Ir(111), with a quarter layer of O in fcc hollows (2×2), surface O atom (bonded to Ir, and to C of the adsorbate; 0.9 Å above the adsorbate-free surface's top heavy atom) beside reacted HCHO (split into CHO (on Ir and O) and H (on Ir)), coverage 0.98 per nm² / r²SCAN+rVV10 (remark: other products may be lower) / r(O-Ir): 2.10 Å / surface–adsorbate O–C bond length: 1.26 Å